Compound	Space group	Theory	Remark	Bulk modulus B_0 [GPa]
La₂Cu₂GeSn	P6̄m2, hexagonal	DFT (PBEsol)	-	79
RhAsP	P2₁/c, monoclinic	PET-OMAD-S (machine-learned potential)	-	149
CdCa₄O₅	C2/m, monoclinic	SevenNet-l3i5 (machine-learned potential)	-	105
wurtzite SiGe	-	PET-MAD-S 1.6 (machine-learned potential)	-	80
Na₂NiSe₂	Cmc2₁, orthorhombic	DFT (r2SCAN)	-	39
Mg₃ZnCd₂Se₃Te₃	Cm, monoclinic	DFT (r2SCAN)	-	46
YScAl₂O₆	Pmn2₁, orthorhombic	hybrid DFT (HSE06)	-	219
KRb₅Au₂Br₄	C2/m, monoclinic	hybrid DFT (HSE06)	-	11
Hg2Zn3SeS2Te2	Cm	PET-OMat-S (machine-learned potential)	-	47
MgHgPb2S2Se2	P2/m	MACE-MPA-0 (machine-learned potential)	-	44
Y₃ZnAl₂	P3̄m1, trigonal	MACE-MPA-0 (machine-learned potential)	-	62
Ba₄CaZn	P4/mmm, tetragonal	DFT (PBEsol)	-	13
HfRuFeGa	F-43m	DFT (PBEsol)	-	202
Ba2GaSnAs	P21/m	PET-MAD-S 1.6 (machine-learned potential)	-	29
AgAlSiTeSe₃	P1, triclinic	MACE-MPA-0 (machine-learned potential)	-	33
Mo4Rh8Co3Ni	Cm	MACE-MPA-0 (machine-learned potential)	-	276
Ti5Co6Ni	Immm	PET-OMat-S (machine-learned potential)	-	175
MnFeAl2	Fm-3m	DFT (PBEsol)	-	169
GaNbO4	P2/c	SevenNet-l3i5 (machine-learned potential)	-	185
Y₈Si₃Ge₅O₂₈	P1, triclinic	DFT (r2SCAN)	doubtful: the cell isn't fully relaxed	150
LaPt₂Au₂	Immm, orthorhombic	hybrid DFT (HSE06)	-	126
GaAl2N2P	P3m1	hybrid DFT (HSE06)	-	145
Ga3AlSe4	P3m1	rVV10	-	31
Pt2NiPd5Ge4Si4	I4mm	PET-OMat-S (machine-learned potential)	-	139